DFT results

According to GGA-PBE, a nanosheet of Sn3PbS2Se2 (remark: doubtful) has an EA of 3.28 eV.